Simulation summary

## a shorted capacitor of wurtzite Al0.67Sc0.33N (0001) between Ti-ended TiN(111) electrodes, 8 cation planes thick, ordered alloy with zigzag chains of the rarer cation, rock-salt TiN strained to fit the film, abrupt single-domain model, with 2/3 N added for each outermost cation at its top interface, polarized away from the top interface, at the interface that the polarization points away from
r2SCAN+rVV10 results
remark: not checked against measurements; the electrode is strained by up to 5.6%; an electrode reconstructed
N_contacts/A for N(film)–Ti(electrode): 36.2 per nm²
minimum distance between N in the film and Ti in the electrode: 1.94 Å
average N–Ti contact length (N in the film, Ti in the electrode): 2.04 Å
N_contacts/A for Al(film)–Ti(electrode): 7.2 per nm²
minimum distance between Al in the film and Ti in the electrode: 2.54 Å
average Al–Ti contact length (Al in the film, Ti in the electrode): 2.87 Å